Calculated properties

With r²SCAN, we obtain for Ge3SiO8 (#113) an incompressibility of 266 GPa.
With r²SCAN, we obtain for MgSc8(SH)6Se2S8 (#5) a mean atomic volume of 20.3 Å3/atom.
With G₀W₀@r2SCAN, we obtain for Cs2NaGaAs2 (Ibam) a calculated Eg^G₀W₀ of 2.17 eV.
With r2SCAN+U, we obtain for CoVO4 (#63) a net magnetization of 0.00 Bohr magnetons per atom.
Calculations on the (203) surface of ScZr2N3 (Pnma) with r²SCAN yield an E_vac − EF of 2.01 eV.
With r²SCAN, we obtain for Mg2PtIn (#194) a mean atomic volume of 19.6 Å3/atom.
With r2SCAN+U, we obtain for BaRuO3 (Pna21) a D_calc of 6.32 g/cm3 and a formation energy with respect to competing phases of 26 meV/atom.
Calculations on Ta2SiTe4 (#14) with r2SCAN+rVV10 yield a D_calc of 8.19 g/cm3, a formation energy with respect to competing phases of -18 meV/atom and a cohesive energy (E_coh) of 4.90 eV atom⁻¹.
Calculations on MoB2O6 (#2) with r²SCAN yield a formation energy with respect to competing phases of 37 meV/atom.
With r2SCAN+rVV10, we obtain for RbPtGa4Ge2 (P4/mmm) a formation energy of -0.30 eV atom⁻¹.
With r²SCAN, we obtain for Sc2Te3 (C2/c) a formation energy of -1.44 eV atom⁻¹.
With r²SCAN, we obtain for Ho8Ir7Si (#221) a formation energy of -0.90 eV atom⁻¹.
With r2SCAN, with a whole hole, we obtain for Ti8C2N5 (#71) (element: N, hole: whole) an energy of the first inflection in the nitrogen K-edge XANES in the full core-hole (FCH) approximation of 397.1 eV, a position of the first N K-edge XANES peak (full core hole) of 399.5 eV, a cross-section σ at the first nitrogen K-edge NEXAFS peak with a full 1s hole of 1.761 Mb and a position of the nitrogen K-edge absorption maximum in the full core-hole (FCH) approximation of 399.5 eV.
With r²SCAN, we obtain for Sc7AlN8 (#166) a mean atomic volume of 11.0 Å3/atom.
Calculations on LuSc3O6 (#206) with HSE06 yield a calculated bandgap of 5.51 eV.
Calculations on the (100) surface of Ir2(SO4)3 (Ia-3d) with r²SCAN yield a surface energy γ of 0.89 J m⁻².
With r²SCAN, we obtain for Mg4Zn3O7(401) (#12) a VBM depth below vacuum of 4.71 eV.
With r²SCAN, we obtain for CaMgO2 (R-3m) a mean atomic volume of 11.4 Å3/atom.
With r²SCAN, we obtain for Hf2Zr2TiC3N2 (P-6m2) an incompressibility of 247 GPa.
Calculations on SrCaW2O8 (#2) with an estimate of Ce³⁺'s light (r2SCAN+U ΔSCF and a learned potential's force constants) yield an estimated Stokes shift of the Ce³⁺ emission of 0.65 eV and an estimated FWHM of each of the two Ce³⁺ emission bands at 300 K of 335 meV.
Calculations on Cs2AuF(100) (#62) with r2SCAN+rVV10 yield a surface energy γ of 0.23 J m⁻².
With r²SCAN, we obtain for Ta3V7O25 (P4/n) a mean atomic volume of 12.7 Å3/atom.
With HSE06, we obtain for RbNaCa2I6 (#12) a calculated Eg (direct) of 4.70 eV.
With r²SCAN, we obtain for Zr9O2N4(11-26) (#165) an E_vac − EF of 2.91 eV.